Q: What does GGA-PBE give for monoclinic MnZnPI in No. 8?
A: The average DOS within approximately ±0.4 eV of the Fermi level is 0.165 states/eV per atom and the highest spin magnetic moment among all atomic sites is 3.901 Bohr magnetons.

Q: What does LAK give for AlB6N4Sb3 in Cm?
A: The average DOS within approximately ±0.4 eV of the Fermi level is 0.146 states/eV per atom.

Task: estimate the LDA result for HfTi2VO8 in Cmmm (+1.6% biaxial strain in the (010) plane, other dimensions held) (remark: doubtful: the average over energy may be far from the value at the Fermi level itself, and can even change the other way).
Answer: average DOS within approximately ±0.4 eV of the Fermi level 0.296 states/eV per atom and spin polarisation in the vicinity of the Fermi level 76.97 %

Q: What does GGA-PBEsol give for monoclinic Hf₄AgZnAl₆ in No. 12 (shear strain of +1.5% between the [010] and [100] directions)?
A: The average DOS within approximately ±0.4 eV of the Fermi level is 0.560 states/eV per atom, the energy difference ΔE with respect to the unstrained lattice is 1.036 meV per atom and the shear stress is 1.332 GPa.

Q: What does LDA give for cubic La₃YFe₄O₁₂ in No. 229?
A: The average DOS within approximately ±0.4 eV of the Fermi level is 0.518 states/eV per atom, the spin polarisation in the vicinity of the Fermi level is -67.28 % and the highest spin magnetic moment among all atomic sites is 2.212 Bohr magnetons.

Q: What does r²SCAN give for trigonal HfNb₅C₃Ge₃ in No. 156?
A: The average DOS within approximately ±0.4 eV of the Fermi level is 0.646 states/eV per atom.

Task: estimate the GGA-PBE result for Ruddlesden–Popper Sr3V2O7 in I4/mmm (+2% uniaxial strain along [001]).
Answer: average DOS within approximately ±0.4 eV of the Fermi level 0.308 states/eV per atom

Q: What does GGA-PBEsol give for monoclinic ordered Sn₀.₂₅Ge₀.₃₇₅Si₀.₃₇₅ in No. 8 (+1.2% [100] uniaxial strain)?
A: The average DOS within approximately ±0.4 eV of the Fermi level is 0.071 states/eV per atom, the energy difference ΔE with respect to the unstrained lattice is 1.367 meV per atom and the uniaxial stress σ (positive in tension) is 1.455 GPa.